* BeSeO3·H2O in No. 19: DFT-r2SCAN elastic tensor component C11 32.1 GPa, elastic tensor component C12 4.7 GPa, elastic tensor component C13 27.8 GPa, elastic tensor component C22 82.9 GPa, elastic tensor component C23 9.7 GPa, elastic tensor component C33 70.1 GPa
* GaAlS3 in Cc: DFT-r2SCAN elastic tensor component C44 27.4 GPa, elastic tensor component C55 26.8 GPa, elastic tensor component C66 23.1 GPa, elastic tensor component C15 -5.0 GPa, elastic tensor component C25 -1.1 GPa, elastic tensor component C35 -7.5 GPa
* Mn1 Te5 Zn4 in No. 82: r2SCAN+rVV10 and PBEsol+U elastic tensor component C16 7.2 GPa
* ABW-type RbAlSiO4: DFT-r2SCAN elastic tensor component C11 57.2 GPa, elastic tensor component C12 29.4 GPa, elastic tensor component C13 40.3 GPa, elastic tensor component C22 95.8 GPa, elastic tensor component C23 21.4 GPa, elastic tensor component C33 118 GPa
* Bi2 Hf3 Ni4 Sb2 in No. 121: DFT-r2SCAN elastic tensor component C11 212 GPa, elastic tensor component C12 69.6 GPa, elastic tensor component C13 66.5 GPa, elastic tensor component C33 202 GPa, elastic tensor component C44 59.8 GPa, elastic tensor component C66 67.6 GPa
* Ba3 O9 Ti1 W1 Zn1 in No. 186: DFT-r2SCAN elastic tensor component C11 201 GPa, elastic tensor component C12 96.4 GPa, elastic tensor component C13 68.2 GPa, elastic tensor component C33 242 GPa, elastic tensor component C44 39.4 GPa
* lithium manganate(V) in No. 31: r2SCAN+U and HSE06 elastic tensor component C44 34.5 GPa, elastic tensor component C55 40.2 GPa, elastic tensor component C66 34.4 GPa
* defect chalcopyrite cadmium aluminum selenide: r2SCAN+rVV10 and r2SCAN elastic tensor component C16 -1.5 GPa
* NH4VO(PO4)·H2O in No. 4: r2SCAN+U+rVV10 and HSE06 elastic tensor component C46 2.5 GPa
* Ge1 O8 Ti3 in No. 21: DFT-r2SCAN elastic tensor component C44 56.4 GPa, elastic tensor component C55 112 GPa, elastic tensor component C66 57.4 GPa
* La2O2(SeO3) in Pc: DFT-r2SCAN elastic tensor component C11 82.3 GPa, elastic tensor component C12 16.0 GPa, elastic tensor component C13 28.4 GPa, elastic tensor component C22 79.1 GPa, elastic tensor component C23 30.1 GPa, elastic tensor component C33 122 GPa
* zinc azide in No. 5: DFT-r2SCAN elastic tensor component C44 6.4 GPa, elastic tensor component C55 3.7 GPa, elastic tensor component C66 14.2 GPa, elastic tensor component C15 -4.1 GPa, elastic tensor component C25 2.4 GPa, elastic tensor component C35 4.4 GPa